Computed values

GdPdAl (P-62m)
functional: r²SCAN
bulk modulus: 97 GPa

zirconium platinum germanide Zr2Pt2Ge (P4/mbm, tetragonal)
functional: r²SCAN
bulk modulus: 163 GPa

K4In2Si8O21 (P21/c, monoclinic)
functional: r²SCAN
bulk modulus: 53 GPa

Mg2TaPt3 intermetallic (P4/mmm, tetragonal)
functional: r²SCAN
bulk modulus: 161 GPa

potassium-intercalated graphite (KC8)
functional: r²SCAN
bulk modulus: 111 GPa

Ba4GeAs4 (P42/nmc, tetragonal)
functional: r2SCAN+rVV10
bulk modulus: 40 GPa

titanium nitride Ti3N (R-3c, rhombohedral)
functional: r²SCAN
bulk modulus: 167 GPa

CaGeSi (R-3m, rhombohedral)
functional: r²SCAN
bulk modulus: 62 GPa

Ba6Sr3Pd intermetallic (R-3m, rhombohedral)
functional: r²SCAN
bulk modulus: 10 GPa

SrRh3 (R-3m)
functional: r²SCAN
bulk modulus: 128 GPa

Ca2AgZn7 (P-4m2)
functional: r²SCAN
bulk modulus: 61 GPa

Nb2PdAu (Cmmm)
functional: r²SCAN
bulk modulus: 201 GPa

sulvanite-type copper tantalum telluride
functional: r2SCAN+rVV10
bulk modulus: 38 GPa

Ba3Pd8Pt intermetallic (R-3m, rhombohedral)
functional: r²SCAN
bulk modulus: 99 GPa

rubidium copper chloride Rb2CuCl3 (Pnma, orthorhombic)
functional: r2SCAN+rVV10
bulk modulus: 24 GPa

pentavanadium trisilicide (I4/mcm, tetragonal)
functional: r²SCAN
bulk modulus: 203 GPa